First-principles data

formula, symmetry, theory, remark, formation enthalpy [eV per atom]
Ga₂Ag₂Se₃Te, "R3m, #160", r²SCAN+D3(BJ), -, -0.09
Mo-Nb-Ir compound Mo₂NbIr, "P4₂/mmc, #131", MS-PBEl, doubtful: it includes the strain energy of another functional's geometry, -0.21
Ta-Fe-In compound TaFe₂In, "Fm3̄m, #225", r²SCAN+rVV10, -, 0.14
cobalt tin germanide Co₂SnGe₂, "P3̄m1, #164", vdW-DF-cx, -, -0.10
magnesium mercury zinc sulfide MgHgZn₂S₄, "I4̄2m, #121", r2SCAN, -, -0.96
hafnium vanadium nitride Hf₃VN₄, "P6̄m2, #187", MACE-MPA-0 (machine-learned potential), -, -1.55
magnesium silver scandium telluride MgAgScTe₃, "Cm, #8", vdW-DF, -, -0.77
lithium yttrium gallium telluride Li₂YGaTe₄, "I4̄, #82", HSE06, doubtful: it includes the strain energy of another functional's geometry, -1.01